1. ordered MgS0.5Te0.5 (P3m1, no. 156), ε_biax = +1% in the (0001) plane: PBEsol (remark: without LO-TO splitting) highest Γ-point phonon frequency 359 cm⁻¹
2. LaMn2NiIn6 (Pmmn): PBE volume 22 Å³ per atom
3. Cr1 O12 W3 (R-3, no. 148): PBE volume 13 Å³ per atom
4. Au1 Bi1 O6 Zr2 (P4/mmm, no. 123): MACE-MPA-0 (machine-learned potential) formation energy from the elements -2.2 eV per atom